Relaxed structures from a DFT study of interstitial O at the Si core of the basal 30° Shockley partial in SiC (P63mc)

They can include metastable forms and reference structures, such as a clean host or a free molecule. Learned potentials proposed many of the starting structures, and made any amorphous part.

The defect in the perfect supercell (C448OSi448, charge -2), relaxed in r2SCAN:
897
Lattice="18.6574 -20.1532 -1.5388 18.6574 20.1532 1.5388 0 0 12.3107" pbc="T T T"
Si 17.768 -17.638 0
C 17.768 -15.733 0
Si 15.992 -15.116 0
Si 21.325 -15.115 0
C 15.992 -13.222 0
C 21.324 -13.223 0
Si 14.215 -12.596 0
Si 19.546 -12.596 0
Si 24.877 -12.595 0
C 14.215 -10.699 0
C 19.546 -10.699 0
C 24.877 -10.7 0
Si 10.66 -10.077 0
Si 15.992 -10.078 0
Si 21.323 -10.078 0
Si 26.654 -10.077 0
C 10.662 -8.188 0
C 15.992 -8.187 0
C 21.322 -8.188 0
C 26.652 -8.189 0
Si 7.106 -7.556 0
Si 12.438 -7.558 0
Si 17.769 -7.558 0
Si 23.1 -7.558 0
Si 28.432 -7.557 0
C 7.111 -5.664 0
C 12.44 -5.663 0
C 17.769 -5.663 0
C 23.098 -5.663 0
C 28.427 -5.664 0
Si 5.328 -5.036 0.002
Si 10.661 -5.039 0
Si 15.992 -5.04 0
Si 21.323 -5.04 0
Si 26.654 -5.039 0
Si 31.987 -5.037 -0.004
C 10.665 -3.151 0
C 15.993 -3.151 0
C 21.321 -3.151 0
C 26.647 -3.151 0
C 31.951 -3.151 -0.016
C 5.336 -3.149 -0.001
Si 3.54 -2.522 0.014
Si 8.885 -2.52 0.001
Si 14.216 -2.52 0
Si 19.546 -2.521 0
Si 24.875 -2.52 0
Si 30.198 -2.521 -0.008
C 3.569 -0.619 -0.003
C 8.889 -0.625 0
C 14.217 -0.626 0
C 19.545 -0.626 0
C 24.873 -0.626 0
C 30.198 -0.624 -0.002
Si 10.662 -0.002 0
Si 15.992 -0.002 0
Si 21.322 -0.002 0
Si 26.653 -0.003 0
Si 31.988 -0.008 0.001
C 18.736 16.904 1.411
C 18.66 -18.251 1.544
Si 20.435 -17.633 1.537
C 15.101 -15.731 1.54
C 20.437 -15.732 1.539
Si 18.657 -15.117 1.539
C 13.325 -13.224 1.539
C 18.658 -13.223 1.539
C 23.99 -13.223 1.54
Si 16.88 -12.596 1.539
Si 22.211 -12.596 1.539
C 11.549 -10.7 1.539
C 16.881 -10.698 1.539
C 22.212 -10.699 1.539
Si 13.326 -10.077 1.539
Si 18.658 -10.078 1.539
Si 23.988 -10.077 1.539
C 7.997 -8.19 1.539
C 13.327 -8.188 1.539
C 18.657 -8.188 1.539
C 23.987 -8.188 1.539
C 29.317 -8.19 1.539
Si 9.772 -7.557 1.539
Si 15.103 -7.558 1.539
Si 20.434 -7.558 1.539
Si 25.766 -7.557 1.539
C 9.775 -5.663 1.539
C 15.105 -5.663 1.539
C 20.434 -5.663 1.539
C 25.763 -5.663 1.539
C 31.093 -5.665 1.539
Si 7.995 -5.039 1.539
Si 13.327 -5.04 1.539
Si 18.658 -5.04 1.539
Si 23.988 -5.04 1.539
Si 29.322 -5.037 1.539
C 8.001 -3.151 1.539
C 13.329 -3.151 1.539
C 18.657 -3.151 1.539
C 23.985 -3.151 1.539
C 29.309 -3.15 1.539
Si 6.216 -2.522 1.539
Si 11.55 -2.52 1.539
Si 16.881 -2.52 1.539
Si 22.211 -2.52 1.539
Si 27.54 -2.521 1.539
Si 32.832 -2.546 1.539
C 0.962 -0.564 1.539
C 6.226 -0.624 1.539
C 11.552 -0.625 1.539
C 16.881 -0.626 1.539
C 22.209 -0.626 1.539
C 27.536 -0.625 1.539
C 32.86 -0.633 1.539
Si 2.692 0.024 1.539
Si 7.995 -0.002 1.539
Si 13.327 -0.002 1.539
Si 18.657 -0.002 1.539
Si 23.987 -0.002 1.539
Si 29.319 -0.004 1.539
Si 34.655 -0.004 1.539
C 2.687 1.917 1.539
C 8 1.888 1.539
C 13.328 1.886 1.539
C 18.657 1.885 1.539
C 23.986 1.886 1.539
C 29.316 1.888 1.539
C 34.642 1.902 1.539
Si 4.45 2.53 1.539
Si 9.773 2.518 1.539
Si 15.104 2.517 1.539
Si 20.434 2.517 1.539
Si 25.765 2.517 1.539
Si 31.099 2.516 1.539
C 4.451 4.425 1.539
C 9.775 4.413 1.539
C 15.104 4.41 1.539
C 20.434 4.41 1.539
C 25.764 4.412 1.539
C 31.094 4.416 1.539
Si 7.997 5.037 1.539
Si 13.327 5.036 1.539
Si 18.657 5.036 1.539
Si 23.988 5.036 1.539
Si 29.32 5.036 1.539
C 7.997 6.926 1.539
C 13.326 6.922 1.539
C 18.657 6.921 1.539
C 23.988 6.923 1.539
C 29.318 6.927 1.539
Si 11.55 7.556 1.539
Si 16.881 7.556 1.539
Si 22.211 7.555 1.538
Si 27.542 7.557 1.539
C 11.548 9.448 1.539
C 16.88 9.445 1.539
C 22.213 9.445 1.538
C 27.542 9.452 1.539
Si 13.326 10.074 1.539
Si 18.657 10.076 1.54
Si 23.987 10.076 1.539
C 13.322 11.955 1.538
C 18.659 11.956 1.538
C 23.99 11.961 1.539
Si 15.103 12.589 1.533
Si 20.44 12.589 1.54
C 15.093 14.464 1.526
C 20.452 14.463 1.539
Si 18.671 15.095 1.515
Si 18.654 20.149 1.544
Si 16.941 17.649 1.646
Si 17.766 -17.632 3.078
C 17.767 -15.731 3.079
Si 15.99 -15.115 3.079
Si 21.322 -15.116 3.077
C 15.991 -13.222 3.078
C 21.324 -13.224 3.078
Si 14.215 -12.595 3.078
Si 19.546 -12.596 3.078
Si 24.877 -12.595 3.078
C 14.215 -10.698 3.078
C 19.546 -10.699 3.078
C 24.877 -10.7 3.078
Si 10.66 -10.077 3.078
Si 15.992 -10.077 3.078
Si 21.323 -10.078 3.078
Si 26.654 -10.077 3.078
C 10.662 -8.188 3.078
C 15.992 -8.187 3.078
C 21.322 -8.188 3.078
C 26.652 -8.189 3.078
Si 7.106 -7.556 3.078
Si 12.438 -7.557 3.078
Si 17.769 -7.558 3.078
Si 23.1 -7.558 3.078
Si 28.432 -7.557 3.078
C 7.111 -5.664 3.078
C 12.44 -5.663 3.078
C 17.769 -5.663 3.078
C 23.098 -5.663 3.078
C 28.427 -5.664 3.078
Si 5.328 -5.036 3.076
Si 10.661 -5.039 3.078
Si 15.992 -5.04 3.078
Si 21.323 -5.04 3.078
Si 26.654 -5.039 3.078
Si 31.987 -5.037 3.082
C 10.665 -3.151 3.078
C 15.993 -3.151 3.078
C 21.321 -3.151 3.078
C 26.647 -3.151 3.079
C 31.951 -3.151 3.095
C 5.336 -3.149 3.078
Si 3.54 -2.522 3.064
Si 8.885 -2.52 3.077
Si 14.216 -2.52 3.078
Si 19.546 -2.52 3.078
Si 24.875 -2.52 3.078
Si 30.198 -2.521 3.086
C 3.569 -0.619 3.081
C 8.889 -0.625 3.078
C 14.217 -0.626 3.078
C 19.545 -0.626 3.078
C 24.873 -0.626 3.078
C 30.198 -0.624 3.08
C 35.5 -0.563 3.14
Si 5.333 -0.003 3.08
Si 10.662 -0.002 3.078
Si 15.992 -0.002 3.078
Si 21.322 -0.002 3.078
Si 26.653 -0.003 3.078
Si 31.988 -0.008 3.077
C 5.338 1.891 3.078
C 10.664 1.887 3.078
C 15.993 1.885 3.078
C 21.322 1.886 3.078
C 26.651 1.887 3.078
C 31.981 1.89 3.079
Si 7.109 2.518 3.079
Si 12.438 2.518 3.078
Si 17.769 2.517 3.078
Si 23.1 2.517 3.078
Si 28.431 2.517 3.078
Si 33.762 2.521 3.079
C 7.111 4.415 3.078
C 12.439 4.411 3.078
C 17.769 4.41 3.078
C 23.099 4.411 3.078
C 28.429 4.414 3.078
Si 5.333 5.04 3.079
Si 10.662 5.036 3.078
Si 15.992 5.036 3.078
Si 21.323 5.036 3.078
Si 26.654 5.036 3.078
Si 31.984 5.037 3.078
C 10.661 6.924 3.078
C 15.992 6.921 3.078
C 21.323 6.922 3.078
C 26.653 6.925 3.078
Si 8.885 7.557 3.078
Si 14.215 7.556 3.078
Si 19.546 7.556 3.078
Si 24.876 7.557 3.078
Si 30.207 7.557 3.078
C 14.214 9.446 3.078
C 19.547 9.444 3.078
C 24.877 9.45 3.078
C 8.884 9.451 3.078
Si 10.662 10.076 3.078
Si 15.993 10.076 3.078
Si 21.324 10.071 3.078
Si 26.652 10.076 3.078
C 21.328 11.948 3.078
C 15.99 11.956 3.078
Si 12.441 12.596 3.078
Si 17.769 12.604 3.078
Si 23.097 12.598 3.078
C 17.768 14.489 3.078
C 23.103 14.487 3.078
Si 15.963 15.095 3.078
Si 21.315 15.13 3.078
C 15.837 16.905 3.078
C 21.312 17.007 3.078
Si 19.42 17.648 3.078
O 17.767 18.124 3.078
Si 16.941 17.649 4.51
C 18.656 -18.262 4.617
Si 20.432 -17.638 4.615
C 15.098 -15.725 4.621
C 20.434 -15.737 4.616
Si 18.656 -15.116 4.617
C 13.324 -13.222 4.617
C 18.658 -13.223 4.617
C 23.989 -13.226 4.617
Si 16.881 -12.594 4.616
Si 22.211 -12.596 4.617
C 11.549 -10.699 4.616
C 16.881 -10.697 4.616
C 22.211 -10.7 4.617
Si 13.326 -10.077 4.616
Si 18.658 -10.077 4.616
Si 23.988 -10.077 4.617
C 7.997 -8.19 4.617
C 13.327 -8.188 4.616
C 18.657 -8.187 4.617
C 23.987 -8.188 4.617
C 29.316 -8.191 4.617
Si 9.772 -7.557 4.616
Si 15.103 -7.558 4.616
Si 20.434 -7.558 4.617
Si 25.765 -7.558 4.617
C 9.776 -5.663 4.617
C 15.105 -5.663 4.617
C 20.434 -5.663 4.617
C 25.762 -5.664 4.617
C 31.089 -5.667 4.62
Si 7.996 -5.039 4.616
Si 13.327 -5.04 4.617
Si 18.657 -5.04 4.617
Si 23.988 -5.04 4.617
Si 29.319 -5.038 4.619
C 8.002 -3.151 4.617
C 13.329 -3.151 4.616
C 18.657 -3.151 4.617
C 23.984 -3.151 4.617
C 29.304 -3.151 4.623
Si 6.219 -2.521 4.615
Si 11.551 -2.52 4.616
Si 16.881 -2.52 4.617
Si 22.21 -2.52 4.617
Si 27.537 -2.52 4.62
Si 32.891 -2.522 4.611
C 0.895 -0.633 4.622
C 6.228 -0.624 4.619
C 11.553 -0.625 4.617
C 16.881 -0.626 4.617
C 22.209 -0.626 4.617
C 27.535 -0.625 4.618
C 32.86 -0.619 4.625
Si 2.662 -0.009 4.614
Si 7.998 -0.002 4.617
Si 13.327 -0.002 4.617
Si 18.657 -0.002 4.617
Si 23.987 -0.002 4.617
Si 29.318 -0.003 4.617
Si 34.636 0.025 4.639
C 2.668 1.89 4.616
C 8 1.888 4.617
C 13.328 1.886 4.617
C 18.657 1.885 4.617
C 23.986 1.886 4.617
C 29.315 1.889 4.617
C 34.637 1.918 4.633
Si 4.441 2.517 4.615
Si 9.774 2.518 4.617
Si 15.104 2.518 4.617
Si 20.434 2.517 4.617
Si 25.765 2.517 4.616
Si 31.097 2.517 4.617
C 4.444 4.416 4.616
C 9.775 4.413 4.617
C 15.104 4.41 4.617
C 20.434 4.41 4.617
C 25.764 4.412 4.617
C 31.093 4.416 4.617
Si 7.997 5.037 4.617
Si 13.327 5.036 4.617
Si 18.657 5.036 4.617
Si 23.988 5.036 4.617
Si 29.319 5.037 4.617
C 7.997 6.926 4.617
C 13.326 6.922 4.617
C 18.657 6.921 4.617
C 23.988 6.923 4.617
C 29.317 6.927 4.617
Si 11.55 7.556 4.617
Si 16.881 7.556 4.617
Si 22.211 7.555 4.617
Si 27.541 7.557 4.617
C 11.548 9.448 4.617
C 16.881 9.445 4.617
C 22.213 9.445 4.618
C 27.542 9.452 4.617
Si 13.326 10.074 4.617
Si 18.657 10.076 4.616
Si 23.987 10.076 4.617
C 13.322 11.955 4.618
C 18.659 11.956 4.618
C 23.99 11.961 4.617
Si 15.103 12.589 4.623
Si 20.44 12.589 4.615
C 15.093 14.464 4.63
C 20.452 14.463 4.617
Si 18.671 15.095 4.641
Si 18.654 20.149 4.611
C 18.736 16.904 4.745
Si 15.995 15.13 6.15
C 15.998 17.007 6.141
Si 17.767 -17.637 6.155
C 17.766 -15.735 6.155
Si 15.99 -15.11 6.155
Si 21.321 -15.118 6.155
C 15.992 -13.219 6.155
C 21.323 -13.225 6.155
Si 14.215 -12.594 6.155
Si 19.546 -12.596 6.155
Si 24.877 -12.597 6.155
C 14.215 -10.698 6.155
C 19.546 -10.699 6.155
C 24.876 -10.701 6.155
Si 10.66 -10.077 6.155
Si 15.992 -10.077 6.155
Si 21.323 -10.078 6.155
Si 26.654 -10.078 6.156
C 10.662 -8.188 6.155
C 15.992 -8.187 6.155
C 21.322 -8.188 6.155
C 26.652 -8.19 6.156
Si 7.107 -7.557 6.156
Si 12.438 -7.558 6.155
Si 17.769 -7.558 6.155
Si 23.1 -7.558 6.155
Si 28.431 -7.557 6.156
C 7.113 -5.664 6.156
C 12.441 -5.663 6.155
C 17.769 -5.663 6.155
C 23.098 -5.663 6.155
C 28.425 -5.664 6.157
Si 5.332 -5.038 6.155
Si 10.662 -5.039 6.155
Si 15.992 -5.04 6.155
Si 21.323 -5.04 6.155
Si 26.653 -5.04 6.156
Si 31.988 -5.036 6.155
C 5.347 -3.15 6.16
C 10.667 -3.151 6.155
C 15.993 -3.151 6.155
C 21.32 -3.151 6.155
C 26.645 -3.151 6.157
C 31.979 -3.149 6.155
Si 3.566 -2.521 6.158
Si 8.888 -2.52 6.155
Si 14.216 -2.52 6.155
Si 19.545 -2.52 6.155
Si 24.874 -2.52 6.156
Si 30.209 -2.521 6.156
C 3.562 -0.623 6.157
C 8.89 -0.625 6.156
C 14.217 -0.626 6.155
C 19.545 -0.626 6.155
C 24.872 -0.626 6.156
C 30.198 -0.624 6.158
C 35.534 -0.618 6.163
Si 5.331 -0.003 6.155
Si 10.663 -0.002 6.156
Si 15.992 -0.002 6.155
Si 21.322 -0.002 6.155
Si 26.651 -0.002 6.156
Si 31.981 -0.003 6.157
C 5.334 1.889 6.155
C 10.664 1.887 6.156
C 15.993 1.885 6.155
C 21.322 1.886 6.155
C 26.65 1.888 6.155
C 31.978 1.893 6.158
Si 7.107 2.518 6.155
Si 12.439 2.518 6.156
Si 17.769 2.517 6.155
Si 23.1 2.517 6.155
Si 28.43 2.518 6.155
Si 33.757 2.531 6.161
C 7.109 4.414 6.155
C 12.439 4.411 6.156
C 17.769 4.41 6.155
C 23.099 4.411 6.155
C 28.428 4.414 6.155
Si 5.33 5.036 6.155
Si 10.662 5.037 6.156
Si 15.992 5.036 6.156
Si 21.323 5.036 6.156
Si 26.653 5.037 6.155
Si 31.981 5.041 6.157
C 10.662 6.924 6.156
C 15.992 6.921 6.156
C 21.323 6.921 6.156
C 26.653 6.926 6.155
Si 8.885 7.557 6.156
Si 14.215 7.555 6.156
Si 19.546 7.556 6.155
Si 24.876 7.557 6.155
Si 30.206 7.558 6.155
C 14.213 9.445 6.156
C 19.547 9.445 6.156
C 24.877 9.45 6.156
C 8.884 9.451 6.156
Si 10.662 10.076 6.156
Si 15.992 10.071 6.157
Si 21.323 10.074 6.157
Si 26.652 10.076 6.155
C 15.99 11.948 6.159
C 21.327 11.955 6.158
Si 12.439 12.596 6.156
Si 17.765 12.589 6.16
Si 23.099 12.596 6.156
C 17.761 14.463 6.168
C 23.107 14.487 6.157
Si 21.324 15.116 6.152
C 21.355 17.002 6.17
Si 19.565 17.607 6.185
C 18.656 -18.262 7.694
Si 20.432 -17.638 7.695
C 15.098 -15.725 7.69
C 20.434 -15.737 7.694
Si 18.656 -15.116 7.694
C 13.324 -13.222 7.694
C 18.658 -13.223 7.694
C 23.989 -13.226 7.694
Si 16.881 -12.594 7.694
Si 22.211 -12.597 7.694
C 11.549 -10.699 7.694
C 16.881 -10.697 7.694
C 22.211 -10.7 7.694
Si 13.326 -10.077 7.694
Si 18.658 -10.077 7.694
Si 23.988 -10.078 7.694
C 7.998 -8.19 7.694
C 13.327 -8.188 7.694
C 18.657 -8.187 7.694
C 23.987 -8.189 7.694
C 29.317 -8.19 7.694
Si 9.773 -7.557 7.694
Si 15.103 -7.558 7.694
Si 20.434 -7.558 7.694
Si 25.765 -7.558 7.694
C 9.777 -5.664 7.694
C 15.105 -5.663 7.694
C 20.434 -5.663 7.694
C 25.761 -5.664 7.694
C 31.092 -5.664 7.695
Si 7.998 -5.039 7.694
Si 13.327 -5.04 7.694
Si 18.657 -5.04 7.694
Si 23.987 -5.04 7.694
Si 29.32 -5.039 7.694
C 8.008 -3.151 7.694
C 13.329 -3.151 7.694
C 18.657 -3.151 7.694
C 23.983 -3.151 7.694
C 29.312 -3.151 7.694
Si 6.229 -2.52 7.694
Si 11.551 -2.52 7.694
Si 16.881 -2.52 7.694
Si 22.209 -2.52 7.694
Si 27.541 -2.521 7.694
Si 32.876 -2.523 7.694
C 0.891 -0.622 7.694
C 6.227 -0.624 7.694
C 11.553 -0.626 7.694
C 16.881 -0.626 7.694
C 22.208 -0.626 7.694
C 27.535 -0.625 7.694
C 32.867 -0.623 7.694
Si 2.664 -0.006 7.694
Si 7.998 -0.002 7.694
Si 13.328 -0.002 7.694
Si 18.657 -0.002 7.694
Si 23.986 -0.002 7.694
Si 29.315 -0.003 7.694
Si 34.652 -0.004 7.694
C 2.666 1.889 7.694
C 8 1.888 7.694
C 13.329 1.886 7.694
C 18.657 1.885 7.694
C 23.986 1.886 7.694
C 29.313 1.889 7.694
C 34.644 1.896 7.694
Si 4.44 2.516 7.694
Si 9.773 2.518 7.694
Si 15.104 2.517 7.694
Si 20.434 2.517 7.694
Si 25.765 2.518 7.694
Si 31.093 2.519 7.694
C 4.443 4.415 7.694
C 9.775 4.413 7.694
C 15.104 4.41 7.694
C 20.434 4.41 7.694
C 25.764 4.413 7.694
C 31.091 4.418 7.694
Si 7.996 5.036 7.694
Si 13.327 5.036 7.695
Si 18.658 5.036 7.694
Si 23.988 5.036 7.694
Si 29.317 5.037 7.694
C 7.997 6.926 7.694
C 13.327 6.922 7.695
C 18.658 6.92 7.694
C 23.988 6.923 7.694
C 29.317 6.928 7.694
Si 11.55 7.557 7.694
Si 16.881 7.555 7.695
Si 22.211 7.556 7.695
Si 27.541 7.557 7.694
C 11.549 9.45 7.695
C 16.881 9.444 7.696
C 22.213 9.447 7.695
C 27.542 9.452 7.694
Si 13.328 10.076 7.694
Si 18.659 10.074 7.696
Si 23.987 10.076 7.695
C 13.325 11.961 7.695
C 18.659 11.954 7.697
C 23.991 11.962 7.695
Si 15.106 12.599 7.694
Si 20.433 12.597 7.693
C 15.101 14.487 7.695
C 20.436 14.488 7.694
Si 18.651 15.117 7.693
C 18.658 17.002 7.716
Si 16.875 17.631 7.677
Si 18.657 20.144 7.69
Si 17.766 -17.632 9.232
C 17.767 -15.731 9.231
Si 15.99 -15.115 9.232
Si 21.322 -15.116 9.233
C 15.991 -13.221 9.233
C 21.324 -13.224 9.232
Si 14.215 -12.595 9.233
Si 19.546 -12.596 9.233
Si 24.877 -12.595 9.232
C 14.215 -10.698 9.233
C 19.546 -10.699 9.233
C 24.877 -10.7 9.232
Si 10.661 -10.077 9.233
Si 15.992 -10.077 9.233
Si 21.323 -10.078 9.233
Si 26.654 -10.077 9.233
C 10.662 -8.188 9.233
C 15.992 -8.187 9.233
C 21.322 -8.188 9.233
C 26.652 -8.189 9.233
Si 7.107 -7.557 9.233
Si 12.438 -7.558 9.233
Si 17.769 -7.558 9.233
Si 23.1 -7.558 9.233
Si 28.431 -7.557 9.233
C 7.113 -5.664 9.232
C 12.441 -5.663 9.233
C 17.769 -5.663 9.233
C 23.098 -5.663 9.233
C 28.425 -5.665 9.232
Si 5.332 -5.038 9.233
Si 10.662 -5.039 9.233
Si 15.992 -5.04 9.233
Si 21.323 -5.04 9.233
Si 26.653 -5.039 9.233
Si 31.988 -5.036 9.234
C 5.347 -3.15 9.228
C 10.667 -3.151 9.234
C 15.993 -3.151 9.233
C 21.32 -3.151 9.233
C 26.645 -3.151 9.232
C 31.979 -3.149 9.234
Si 3.566 -2.521 9.23
Si 8.888 -2.52 9.234
Si 14.216 -2.52 9.233
Si 19.545 -2.52 9.233
Si 24.874 -2.52 9.232
Si 30.209 -2.521 9.233
C 3.562 -0.623 9.231
C 8.89 -0.625 9.233
C 14.217 -0.626 9.233
C 19.545 -0.626 9.233
C 24.872 -0.626 9.233
C 30.198 -0.624 9.231
C 35.534 -0.618 9.226
Si 5.331 -0.003 9.233
Si 10.663 -0.002 9.233
Si 15.992 -0.002 9.233
Si 21.322 -0.002 9.233
Si 26.651 -0.002 9.233
Si 31.981 -0.003 9.232
C 5.334 1.889 9.233
C 10.664 1.887 9.233
C 15.993 1.885 9.233
C 21.322 1.886 9.233
C 26.65 1.888 9.233
C 31.978 1.893 9.23
Si 7.107 2.518 9.233
Si 12.439 2.518 9.233
Si 17.769 2.517 9.233
Si 23.1 2.517 9.233
Si 28.43 2.518 9.233
Si 33.757 2.531 9.227
C 7.109 4.414 9.233
C 12.439 4.411 9.233
C 17.769 4.41 9.233
C 23.099 4.411 9.233
C 28.428 4.414 9.233
Si 5.33 5.036 9.233
Si 10.662 5.037 9.233
Si 15.992 5.036 9.233
Si 21.323 5.035 9.233
Si 26.653 5.037 9.233
Si 31.981 5.041 9.232
C 10.662 6.925 9.233
C 15.992 6.921 9.233
C 21.323 6.921 9.233
C 26.653 6.925 9.233
Si 8.885 7.557 9.233
Si 14.216 7.556 9.233
Si 19.546 7.555 9.233
Si 24.876 7.557 9.233
Si 30.206 7.558 9.233
C 14.215 9.448 9.233
C 19.548 9.444 9.233
C 24.877 9.45 9.233
C 8.884 9.451 9.233
Si 10.662 10.076 9.233
Si 15.993 10.076 9.233
Si 21.323 10.076 9.233
Si 26.653 10.076 9.233
C 15.992 11.959 9.233
C 21.324 11.961 9.233
Si 12.44 12.598 9.233
Si 17.769 12.596 9.233
Si 23.098 12.597 9.233
C 17.768 14.484 9.233
C 23.103 14.49 9.233
Si 15.991 15.12 9.233
Si 21.32 15.118 9.233
C 15.992 17.006 9.233
C 21.331 17.005 9.233
Si 19.54 17.632 9.233
Si 34.636 0.025 10.75
C 18.66 -18.251 10.767
Si 20.435 -17.633 10.773
C 15.101 -15.731 10.771
C 20.437 -15.732 10.771
Si 18.657 -15.117 10.772
C 13.325 -13.224 10.772
C 18.658 -13.223 10.772
C 23.99 -13.223 10.771
Si 16.88 -12.596 10.772
Si 22.211 -12.596 10.771
C 11.549 -10.7 10.772
C 16.88 -10.698 10.772
C 22.211 -10.699 10.772
Si 13.326 -10.077 10.772
Si 18.658 -10.078 10.772
Si 23.988 -10.077 10.772
C 7.997 -8.19 10.772
C 13.327 -8.188 10.772
C 18.657 -8.188 10.772
C 23.987 -8.188 10.772
C 29.316 -8.191 10.772
Si 9.772 -7.557 10.772
Si 15.103 -7.558 10.772
Si 20.434 -7.558 10.772
Si 25.766 -7.558 10.772
C 9.776 -5.663 10.772
C 15.105 -5.663 10.772
C 20.434 -5.663 10.772
C 25.762 -5.664 10.772
C 31.089 -5.667 10.769
Si 7.996 -5.039 10.772
Si 13.327 -5.04 10.772
Si 18.657 -5.04 10.772
Si 23.988 -5.04 10.772
Si 29.319 -5.039 10.77
C 8.002 -3.151 10.772
C 13.329 -3.151 10.772
C 18.657 -3.151 10.772
C 23.984 -3.151 10.772
C 29.304 -3.151 10.766
Si 6.219 -2.521 10.774
Si 11.551 -2.52 10.772
Si 16.881 -2.52 10.772
Si 22.21 -2.521 10.772
Si 27.537 -2.52 10.769
Si 32.891 -2.522 10.778
C 0.895 -0.633 10.766
C 6.228 -0.624 10.77
C 11.553 -0.626 10.772
C 16.881 -0.626 10.772
C 22.209 -0.626 10.772
C 27.535 -0.625 10.771
C 32.86 -0.619 10.764
Si 2.662 -0.009 10.774
Si 7.998 -0.002 10.771
Si 13.327 -0.002 10.772
Si 18.657 -0.002 10.772
Si 23.987 -0.002 10.772
Si 29.318 -0.003 10.772
C 2.668 1.89 10.772
C 8 1.888 10.771
C 13.328 1.886 10.772
C 18.657 1.885 10.772
C 23.986 1.886 10.772
C 29.315 1.889 10.771
C 34.637 1.918 10.756
Si 4.441 2.517 10.773
Si 9.774 2.518 10.771
Si 15.104 2.517 10.772
Si 20.434 2.517 10.772
Si 25.765 2.517 10.772
Si 31.097 2.517 10.772
C 4.444 4.416 10.772
C 9.775 4.413 10.772
C 15.104 4.41 10.772
C 20.434 4.41 10.772
C 25.764 4.412 10.772
C 31.093 4.416 10.771
Si 7.997 5.037 10.771
Si 13.327 5.036 10.772
Si 18.658 5.036 10.772
Si 23.988 5.036 10.772
Si 29.319 5.036 10.772
C 7.997 6.926 10.771
C 13.327 6.922 10.772
C 18.658 6.92 10.772
C 23.988 6.923 10.772
C 29.317 6.927 10.772
Si 11.55 7.557 10.772
Si 16.881 7.555 10.772
Si 22.211 7.556 10.771
Si 27.541 7.557 10.772
C 11.549 9.45 10.772
C 16.881 9.444 10.771
C 22.213 9.447 10.771
C 27.542 9.452 10.772
Si 13.328 10.076 10.772
Si 18.659 10.074 10.771
Si 23.987 10.076 10.772
C 13.325 11.961 10.772
C 18.659 11.954 10.77
C 23.991 11.962 10.771
Si 15.106 12.599 10.773
Si 20.433 12.597 10.773
C 15.101 14.487 10.772
C 20.436 14.488 10.772
Si 18.651 15.117 10.773
C 18.659 17.002 10.751
Si 16.875 17.631 10.79
Si 18.657 20.144 10.776
C 35.5 -0.563 12.249
Si 5.333 -0.003 12.308
C 5.338 1.891 12.31
C 10.664 1.887 12.311
C 15.993 1.885 12.311
C 21.322 1.886 12.311
C 26.651 1.887 12.311
C 31.981 1.89 12.31
Si 7.109 2.518 12.31
Si 12.438 2.518 12.311
Si 17.769 2.517 12.311
Si 23.1 2.517 12.311
Si 28.431 2.517 12.311
Si 33.762 2.521 12.309
C 7.111 4.415 12.31
C 12.439 4.411 12.311
C 17.769 4.41 12.311
C 23.099 4.411 12.311
C 28.429 4.414 12.311
Si 5.333 5.04 12.31
Si 10.662 5.036 12.311
Si 15.992 5.036 12.311
Si 21.323 5.036 12.311
Si 26.654 5.036 12.311
Si 31.984 5.037 12.311
C 10.662 6.924 12.311
C 15.992 6.921 12.311
C 21.323 6.921 12.31
C 26.653 6.925 12.311
Si 8.885 7.557 12.311
Si 14.215 7.555 12.311
Si 19.546 7.556 12.311
Si 24.876 7.557 12.311
Si 30.207 7.557 12.311
C 14.213 9.445 12.311
C 19.547 9.445 12.311
C 24.877 9.45 12.31
C 8.884 9.451 12.311
Si 10.662 10.076 12.311
Si 15.992 10.071 12.31
Si 21.323 10.074 12.309
Si 26.652 10.076 12.311
C 15.99 11.948 12.308
C 21.327 11.955 12.308
Si 12.439 12.596 12.31
Si 17.765 12.589 12.306
Si 23.099 12.596 12.31
C 17.761 14.463 12.299
C 23.107 14.487 12.309
Si 15.995 15.13 12.317
Si 21.324 15.116 12.315
C 15.998 17.007 12.325
C 21.355 17.002 12.296
Si 19.565 17.607 12.281
